DFT results

Task: estimate the DFT (r2SCAN) result for KNO2 in Cm (remark: signs depend on the cell's orientation).
Answer: r42 1.67 pm/V, r21 -1.64 pm/V, r62 1.22 pm/V, r11 -0.73 pm/V, r13 0.71 pm/V and r23 -0.70 pm/V

Q: What does HSE06 + spin-orbit coupling give for negative charge carriers (e⁻) in La₆BO₆N₃ in Cmcm?
A: The absolute Seebeck coefficient S(T = 600 K) at doping level N = 1e+18 cm⁻³ is -543 uV/K, the absolute Seebeck coefficient S(T = 600 K) at doping level N = 1e+19 cm⁻³ is -346 uV/K and the absolute Seebeck coefficient S(T = 600 K) at doping level N = 1e+20 cm⁻³ is -154 uV/K.

Task: estimate the DFT (r2SCAN) result for SrZn2Ti2O7 in Imm2 (remark: signs depend on the cell's orientation).
Answer: piezoelectric coefficient e15 0.89 C m⁻², piezoelectric coefficient e24 0.82 C m⁻², piezoelectric coefficient e31 -0.30 C m⁻², piezoelectric coefficient e32 0.15 C m⁻² and piezoelectric coefficient e33 1.44 C m⁻²

Q: What does DFT (r2SCAN) give for ZnAl₂Te₂Se₂ in C2?
A: The Frohlich parameter (hole) is 0.74 and the Fröhlich coupling constant α_e is 0.44.

Q: What does DFT (r2SCAN) give for Ag2BeSnS4 in I-42m?
A: The Kurtz–Perry effective second-harmonic generation coefficient d_KP is 9.63 pm/V, the maximum second-order NLO coefficient d for co-polarized fundamental and SH waves is 13.2 pm/V and the Miller's delta is 0.053 pm/V.

Q: What does DFT (r2SCAN) give for CaGaB₃O₇ in Cmme?
A: The RMS atomic displacement (B, a axis, 298 K) is 0.064 Å, the rms displacement u_rms of B along [010] at T = 298 K is 0.058 Å, the rms displacement of B along c at 298 K is 0.057 Å, the RMS atomic displacement (O, a axis, 298 K) is 0.072 Å, the rms displacement u_rms of O along [010] at T = 298 K is 0.061 Å and the rms displacement of O along c at 298 K is 0.059 Å.

Task: estimate the r²SCAN+rVV10 result for NaBC₆H₃F₅ in P2₁.
Answer: vibrational free energy F_vib at T = 50 K 141 meV per atom, vibrational free energy F_vib at T = 100 K 139 meV per atom, vibrational free energy F_vib at T = 200 K 131 meV per atom, vibrational free energy F_vib at T = 298 K 118 meV per atom, vibrational free energy F_vib at T = 600 K 54 meV per atom and vibrational free energy F_vib at T = 1000 K -75 meV per atom

Q: What does r²SCAN + spin-orbit coupling give for negative charge carriers (e⁻) in Ba₂(NO₃)(OH)₃ in P6̄2m (remark: The electrons are so heavy that they may hop rather than move in bands, which the calculation assumes)?
A: The absolute Seebeck coefficient S(T = 600 K) at doping level N = 1e+18 cm⁻³ is -761 uV/K, the absolute Seebeck coefficient S(T = 600 K) at doping level N = 1e+19 cm⁻³ is -563 uV/K, the absolute Seebeck coefficient S(T = 600 K) at doping level N = 1e+20 cm⁻³ is -365 uV/K and the absolute Seebeck coefficient S(T = 600 K) at doping level N = 1e+21 cm⁻³ is -173 uV/K.